{"compound": "monoclinic Hg₃STe₂", "space_group": "C2", "system": "C2-type order, 48% pairs of dissimilar atoms", "method": "HSE06", "remark": "doubtful: a label or description may not fit the structure that was computed", "configurational energy relative to the ordered C2 structure containing 38% unlike pairs [meV/atom]": 5.206}